Computed values

Within r2SCAN+rVV10, Ti3CoPd2Ge3 (Amm2) is found to have a N(E) within ~0.2 eV of E_F of 0.760 states/eV per atom.
the gold indium antimonide Au2In3Sb2 (Fmm2, orthorhombic) was studied in v2-sregTM, where its N(E) within ~0.2 eV of E_F equals 0.427 states/eV per atom.
Within r²SCAN, intermetallic Pt3Cu4 (R3m, rhombohedral) (at p = 1.5 GPa) is found to have a volume of 13.3 Å^3/atom.
intermetallic ScPt6Zn (P4/mmm, tetragonal) was studied in SCAN+rVV10, where its calculated bandgap equals 0.00 eV.
Within GGA-PBEsol, Mn2FeCo (Amm2) (-1% biaxial strain in the (001) plane) is found to have a volume of 10.0 Å^3/atom.
CsNaO2 (C2/c) was studied in HLE17 (remark: doubtful), where its hole eff. mass (directional harmonic avg.) equals 4.267 m_e.
Experiment gives NaInS2 (R-3m) a band gap of 2.3 eV. Within HSE06@PBE, the sodium indium sulfide NaInS2 (R-3m, rhombohedral) is found to have a calculated bandgap of 2.77 eV.
Within HSE, CrCdO6I (P-31m, trigonal) (remark: doubtful) is found to have a net spin moment of 0.11 μ_B/atom.
Within r²SCAN, intermetallic ZrTa4 (Fmmm, orthorhombic) is found to have a volume of 18.9 Å^3/atom.
Within B1WC, 3R-Lu2CCl2 (at p = 2 GPa) is found to have a calculated bandgap of 1.79 eV.
Within HSE, PdBr2 (Pa-3) is found to have a calculated bandgap of 0.00 eV.
Within LDA, the scandium yttrium sulfide Sc2YS (R-3m, rhombohedral) is found to have a volume of 22.0 Å^3/atom.
Within r²SCAN, post-perovskite Fe2O3 (Cmcm, orthorhombic) (biaxially strained by -2.4% in the (001) plane, cell otherwise fixed) is found to have a mean nearest-neighbour distance of 1.985 Å, a d_min(Fe–first shell) of 1.979 Å and a longest Fe–X distance (X = first-shell neighbor) of 2.563 Å.
Within AM05, intermetallic Hf3Fe (Pm-3n, cubic) (remark: not the ground state) is found to have an enthalpy of formation of 0.13 eV/atom.
Within GGA-PBEsol, Fe5B2Si (I4/mcm) is found to have a N(E) within ~0.4 eV of E_F of 0.918 states/eV per atom, a spin polarisation in the vicinity of the Fermi level of -40.88 % and a largest atomic spin magnetic moment of 1.858 μB.
Within PET-MAD-S 1.6+D3(BJ) (machine-learned potential), Ba2La2Cu2Se3S3 (Pm, monoclinic) ((001)-plane biaxial strain: +1.5%) is found to have an elastic strain energy of 3.741 meV/atom and an avg. in-plane stress (+ = tension) of 1.426 GPa.